* Li4B3N3Te2 (P321): a calculation of effective masses (r2SCAN on HSE06+D3's structure, without spin-orbit coupling) electron mass in the lightest direction 0.51 mₑ, electron mass in the heaviest direction 18.5 mₑ, density-of-states mass of the electrons 4.06 mₑ, electrons' distance to the next band at their edge 0.36 eV, electrons' least distance to the next band, among the states near their edge 0.00 eV, mean hole mass 1.03 mₑ
* HfO2: polar orthorhombic HfO2 with 1 La, 1 O, 1 Y and 2 H added, and 2 Hf removed, in charge state −2, structure a08b30: PBEsol energy from the start -1.84 eV
* β-ThCl<sub>4</sub>, H interstitial: the study of a defect (r2SCAN+rVV10, against HSE06's band edges) defect's formation energy in mid-gap, under the growth that favours it 1.71 eV
* Al<sub>2</sub>CdSiSe<sub>6</sub> (No. 5): r2SCAN+rVV10 volume 25 Å³ per atom
* LaCaS<sub>2</sub>F (No. 129): HSE06 calculated least direct gap 2.21 eV
* Cs2AgSbBr6 double perovskite (Fm-3m): r2SCAN+rVV10 formation energy -1.2 eV per atom
* Hf<sub>2</sub>Ge<sub>3</sub>Sb (No. 99): r²SCAN volume 20 Å³ per atom
* Ag(100)|NiO|NiO|NiO at −1.5% strain: r2SCAN work function 3.80 eV, ordering energy 139 meV, film's stress -0.428 N/m, work of separation 0.982 J/m²
* 10^17 cm⁻³ Be-doped BP from growth at 1100 °C and anion share 0.5: HSE (25% exact exchange, 33% in cubic BN) defect energies in mass action (remark: an upper limit) log10 of the compensating charge per cm³ 12
* UCu4Au (F-43m), (111) surface: RPBE adsorption energy of H by RPBE -0.39 eV, adsorption energy of CO by RPBE -0.87 eV, adsorption energy of H less that of CO by RPBE 0.48 eV
* ordered PdSn<sub>0.5</sub>Ge<sub>0.5</sub> (No. 11): r²SCAN formation energy -0.4 eV per atom
* Hf<sub>2</sub>MgLiSb<sub>2</sub> (No. 115): GGA-PBE formation energy -0.3 eV per atom
* alpha-LiFeO2-type InLiO<sub>2</sub>, (100) facet: r2SCAN+rVV10 semilocal electron affinity 3.13 eV, semilocal ionisation energy 5.71 eV
* Ba4Al5 (P63/mmc): r²SCAN density 3.93 g/cm³ [experimental value: density 3.88 g/cm³ (single crystal, measured density)]
* alpha-WSi<sub>2</sub>: r²SCAN density 9.90 g/cm³, energy above competing phases -101 meV/atom, cohesive energy 6.08 eV/atom, states at Fermi level 0.06 per eV per atom [experimental value: density 9870 kg/m³, or 9.87 g/cm³ (C11b)]
* OsScSi (No. 189): GGA-PBEsol formation energy -0.9 eV per atom